First-principles data

When C4H4N6S2 (C2/c, monoclinic) (at p = 2 GPa) is calculated with r2SCAN+D3(BJ), the calculated smallest direct gap is 3.761 eV.

When Ba4N2HCl (R-3m) is calculated with r²SCAN, the calculated bandgap energy is 1.32 eV.